Simulation summary

[MACE-MPA-0 (machine-learned potential)] Ba₂CaPbSe₄ (P2/m, #10): elastic Debye temperature = 218.5 K